DFT results

[DFT (PBEsol)] V5WFe4 (P4/mmm) (remark: doubtful): c-axis lattice parameter = 14.17 angstrom
[r2SCAN+D3(BJ)] alpha-As, -1% [1-100] uniaxial strain (remark: doubtful): c-axis lattice parameter = 10.71 angstrom; vs measured: unstrained As (arsenic structure, R-3m): a = 3.76, c = 10.555 Å (299 K, X-ray diffraction)
[r2SCAN meta-GGA] Pt2CoRu5Al8 (I4/mmm), +1% biaxial strain parallel to (100): c-axis lattice parameter = 23.89 angstrom, ρ_calc = 9.046 g cm⁻³, mean nearest-neighbour distance = 2.547 angstrom, shortest Al–X distance (X in the first shell) = 2.510 angstrom, maximum distance from Al to its first-shell neighbors = 3.277 angstrom, strain component in the direction normal to (100) = -0.667 %
[HSE06 hybrid DFT] KNiO6I (P312): c-axis lattice parameter = 6.118 angstrom, ρ_calc = 4.129 g cm⁻³, mean nearest-neighbour distance = 1.962 angstrom, shortest O–X distance (X in the first shell) = 1.863 angstrom
[r2SCAN meta-GGA] HfMoN2 (P-6m2), -1.5% biaxial strain parallel to (10-10): c-axis lattice parameter = 10.07 angstrom, ρ_calc = 11.51 g cm⁻³, mean nearest-neighbour distance = 2.178 angstrom, shortest N–X distance (X in the first shell) = 2.125 angstrom, maximum distance from N to its first-shell neighbors = 2.356 angstrom, strain component in the direction normal to (10-10) = 1.872 %
[r2SCAN meta-GGA] Mo10B4AsP (I422), -2% [100] uniaxial strain: c-axis lattice parameter = 11.27 angstrom, ρ_calc = 9.198 g cm⁻³, mean nearest-neighbour distance = 2.260 angstrom, shortest As–X distance (X in the first shell) = 2.574 angstrom, maximum distance from As to its first-shell neighbors = 2.811 angstrom, mean ε_trans = 0.693 %
[r2SCAN meta-GGA] Ba2LuWO6 (P4/mmm), +1% [100] uniaxial strain: c-axis lattice parameter = 8.261 angstrom, ρ_calc = 8.213 g cm⁻³, mean nearest-neighbour distance = 2.195 angstrom, shortest Ba–X distance (X in the first shell) = 2.892 angstrom, maximum distance from Ba to its first-shell neighbors = 3.017 angstrom, mean ε_trans = -0.228 %
[DFT (PBEsol)] UAu2Sn (R-3m), +2.25% [1-100] uniaxial strain: c-axis lattice parameter = 11.96 angstrom, ρ_calc = 14.84 g cm⁻³, mean nearest-neighbour distance = 2.982 angstrom, shortest Au–X distance (X in the first shell) = 2.975 angstrom, maximum distance from Au to its first-shell neighbors = 3.052 angstrom, mean ε_trans = -0.909 %